First-principles data

reaction CH* → C* + H* on Al/Sc-terminated Al3Sc(111) precovered with 13.8 Al per nm², A = 1.16 nm² by RPBE//rev-vdW-DF2 (remark: not checked against measurements) → reaction energy (each species adsorbed separately) 0.81 eV
amorphous SiO2 with 4.1 OH per nm², reaction O-H* + HfCp2Cl2 → O-Hf(C5H5)2Cl* + HCl (HfCp2Cl2 = dichlorobis(cyclopentadienyl)hafnium) at a full inhibitor layer of acetic acid (bound by AcOH + OH* → C2H3O2* + H2O; 3.4 per nm²), 1.45 nm² cell by ωB97M-V//r²SCAN+rVV10 (remark: not checked against measurements; a spectator ligand has slipped on or left its metal; one patch of a glass that a learned potential made; the slab has a lower form) → reaction energy (from the separated reactants to the adsorbed products) 0.88 eV, reaction energy (from the separated reactants to the separated products) 1.24 eV
the reaction SiH4* + Br* → SiH3* + HBr* on Si-terminated tetragonal WSi2(112) by RPBE//rev-vdW-DF2 (remark: not checked against measurements) → reaction energy (each species adsorbed separately) 0.70 eV
CH2CH* dissociation to C2H2* and H* on NiSi(010) with mixed Ni/Si termination (indexed with b < a < c) by optB88-vdW//rev-vdW-DF2 (remark: not checked against measurements) → reaction energy (each species adsorbed separately) -0.07 eV
conversion of adsorbed CH2C(O)CHC(C)O and adsorbed oxygen into adsorbed CH2C(O)CC(C)O and adsorbed OH on Mo(321) by RPBE//rev-vdW-DF2 (remark: not checked against measurements) → reaction energy (each species adsorbed separately) 0.78 eV
amorphous Si3N4 at coverages of 4.3 NH2/nm² and 4.3 NH/nm² after conversion of one N-H* site to N-WF5* by WF6 with release of HF, reaction WF5* + H2 → WHF4* + HF, supercell area of 1.16 nm² by rev-vdW-DF2//r²SCAN+rVV10 (remark: not checked against measurements; its edge-sharing tetrahedra may be unusually reactive; one patch of a glass that a learned potential made; the precursor's own reaction is doubtful; the slab has a lower form) → reaction energy (from the separated reactants to the separated products) 1.53 eV, reaction energy (from the separated reactants to the separated products, with the surface annealed) 1.36 eV
SiClF* decomposition to SiF* + Cl* on the Si termination of C49-TiSi2(021) in the a < c < b cell setting by rev-vdW-DF2 (remark: not checked against measurements) → reaction energy (each species adsorbed separately) -0.60 eV
Zn–Cl bond cleavage in adsorbed ZnCl on Rh(111), leaving Zn* and Cl* by RPBE//rev-vdW-DF2 (remark: this method puts whole depositions too far uphill) → reaction energy (each species adsorbed separately) 0.29 eV
splitting of chemisorbed CH2N into adsorbed HCN and a hydrogen adatom on Si-terminated MoSi2(112) with the tetragonal structure by rev-vdW-DF2 (remark: not checked against measurements; the surface itself rearranges) → reaction energy (each species adsorbed separately) 0.04 eV
the reaction H2* → 2 H* on Ru(0001) precovered with 5.9 I per nm², 1.02 nm² cell by optB88-vdW//rev-vdW-DF2 (remark: not checked against measurements) → reaction energy (each species adsorbed separately) -0.19 eV
conversion of adsorbed CHCHCCHO and adsorbed oxygen into adsorbed CHCHCCO and adsorbed OH on Cu(111) by r²SCAN+rVV10//rev-vdW-DF2 (remark: not checked against measurements) → reaction energy (each species adsorbed separately) -0.14 eV
AlBr* dissociation to Al* and Br* on Al-terminated Al3Ta(110) by rev-vdW-DF2 (remark: this method puts whole depositions too far uphill; the surface itself rearranges) → reaction energy (each species adsorbed separately) -0.30 eV
CH2CHC(a) → CH2CC(a) + H(a) on the Al-terminated (110) face of Al3Ti by optB88-vdW//rev-vdW-DF2 (remark: not checked against measurements) → reaction energy (each species adsorbed separately) 0.54 eV
Re(0001) whose terrace holds 3.8 Br atoms per nm², etch step *ReBr2 + *Br → ReBr3(g) (the Re is an adatom, and takes Br from the terrace), cell area 1.05 nm² by rev-vdW-DF2//r²SCAN+rVV10 (remark: not checked against measurements; other bonds change too) → reaction energy (to the adsorbed products, before desorption) 0.85 eV
hydrogen-covered germanium (110) surface, reaction H* + H* → H2(g) (recombinative desorption) at two bonded surface atoms (Ge-H and Ge-H), surface supercell of 1.36 nm² by RPBE//r²SCAN+rVV10 (remark: not checked against measurements) → reaction energy (to the separated products) 0.83 eV, reaction energy (to the adsorbed products, before desorption) 0.87 eV, desorption energy of the gaseous product -0.04 eV
the reaction Al(C2H5)3* + TiBr4* → Al(C2H5)3Br* + TiBr3* on Al-terminated γ-TiAl(110) by RPBE//rev-vdW-DF2 (remark: this method puts whole depositions too far uphill; may include the slab's own magnetism) → reaction energy (each species adsorbed separately) -0.14 eV
reaction Ta(cyclo[CCHCHCHCH])* → Ta* + cyclo[CCHCHCHCH]* on N-terminated ε-TaN(10-11) by optB88-vdW//rev-vdW-DF2 (remark: this method puts whole depositions too far uphill) → reaction energy (each species adsorbed separately) 0.93 eV
reaction HI* + O* → OH* + I* on W(110) by rev-vdW-DF2 (remark: not checked against measurements) → reaction energy (each species adsorbed separately) -1.11 eV
amorphous Ta2O5 with 4.7 OH per nm², reaction O-H* + HfCp(OMe)3 → O-Hf(C5H5)(OMe)2* + MeOH (HfCp(OMe)3 = (cyclopentadienyl)trimethoxohafnium), 1.27 nm² cell by rev-vdW-DF2//r²SCAN+rVV10 (remark: not checked against measurements; one patch of a glass that a learned potential made; the slab has a lower form) → reaction energy (from the separated reactants to the adsorbed products) -1.76 eV, reaction energy (from the separated reactants to the separated products) -0.81 eV, desorption energy of the gaseous product 0.95 eV
AlN(10-10) with each topmost Al capped by one OH and each topmost N by one H, etch step *Al + *OH + HCl(g) → *Al-Cl + H2O(g) (HCl turning OH into H2O), in-plane cell area of 0.93 nm² by rev-vdW-DF2//r²SCAN+rVV10 (remark: not checked against measurements; the surface is metastable, as it has a lower form) → reaction energy (from the separated reactants to the separated products) -0.17 eV, reaction energy (from the separated reactants to the adsorbed products, before desorption) -0.64 eV, desorption energy of the gaseous product 0.47 eV
bare TiN(100), reaction EtSH → SEt* + H* (by S-H scission, on the surface's metal atoms; EtSH = ethanethiol), 1.16 nm² cell by optB88-vdW//r²SCAN+rVV10 (remark: not checked against measurements) → reaction energy (from the separated reactants to the adsorbed products) -1.13 eV
fragmentation of surface-bound MoN(CO)3 into surface-bound MoN(CO)2 and CO on the (001) face of beta-Mo2N terminated by molybdenum and nitrogen by rev-vdW-DF2 (remark: this method puts whole depositions too far uphill) → reaction energy (each species adsorbed separately) -0.39 eV
dissociation of adsorbed CH3CNCH3 into adsorbed CH3NCCH2 and an adsorbed H atom on Si-terminated IrSi(011) (axes b < a < c) by rev-vdW-DF2 (remark: not checked against measurements) → reaction energy (each species adsorbed separately) 0.34 eV
dissociation of adsorbed AlH2Cl into adsorbed AlH2 and Cl on the Al/Rh-terminated RhAl(110) surface by r²SCAN+rVV10//rev-vdW-DF2 (remark: this method puts whole depositions too far uphill) → reaction energy (each species adsorbed separately) 0.64 eV